Formula; Symmetry; Method; MFP below which phonons contribute 50% of κ_lat at room temperature (HSE06, BTE) [nm]; Relative weight of the four-phonon channel in the scattering of phonons that carry heat, from HSE06-based Boltzmann transport at room temperature [%]
GdVO4; I41/amd; hybrid DFT (HSE06); 35.9; 6.2
ZnCoFe4O8; F-43m, #216; hybrid DFT (HSE06); 147.8; 4.7
stranskiite (CuZn2(AsO4)2); -; hybrid DFT (HSE06); 37.7; 8.6
NdAlGe; I41md; hybrid DFT (HSE06); 47.4; 9.8
BaRu2O6; P-31m, #162; hybrid DFT (HSE06); 17.8; 9.0
ordered In0.5Ga0.5O; R-3m, #166; hybrid DFT (HSE06); 38.6; 7.6
YCrTeO6; P-31c, #163; hybrid DFT (HSE06); 53.9; 2.8
Sr2TaVO6; I4/m; hybrid DFT (HSE06); 10.1; 14.3